Calculated properties

PBE gives BSi2Ti6 (P-62m, no. 189) a formation energy from the elements of -0.66 eV atom⁻¹.